{"compound": "A-La2O3", "system": "substitutional Si on the La site paired with substitutional Sr on the La site (SiLa–SrLa), charge +1, spin 1/2, about C1 symmetry, nucleus: Sr with 6 O at 2.40 to 2.78 Å, part of the defect, 5.51 Å from the atom with the most spin", "method": "PBEsol on HSE06 geometries", "remark": "a lower, rearranged state exists; the isotropic part lacks core polarization", "a_iso(⁸⁷Sr) [MHz]": 0.30, "axial part (A∥ − A_iso)/2 of the ⁸⁷Sr hyperfine interaction [MHz]": -0.07}